DFT results

free-standing 4-cation-layer (10-10) slab of hexagonal P-3m1 La2O3, 2 H2O adsorbed per side per 48 Å², (2×1) surface unit cell, indices of the 3.9 × 3.9 × 6.1 Å bulk cell by r2SCAN+rVV10 (remark: not checked against measurements; the bare film is only metastable; sensitive to the arrangement of H) -> IE shift vs. bare film (from bulk E_v, avg. of both faces) -0.08 eV